Task: estimate the GGA-PBEsol result for Mo substituting for Cr (site 5 of 5) in Ta₃Cr₅N₄ in P4mm, #99 (20% Mo-doped) (remark: doubtful).
Answer: density of states within about 0.4 eV of the Fermi energy 0.384 states/eV per atom, spin polarization P close to the Fermi level 6.05 %, net spin magnetization integrated over the cell 1.698 μB and highest spin moment of any atom 2.009 μB

Task: estimate the MS0 result for the ordered AlAs₀.₆Sb₀.₄(010) surface in Cm, #8 (4.2-Å-thick slab).
Answer: VBM depth below vacuum 5.65 eV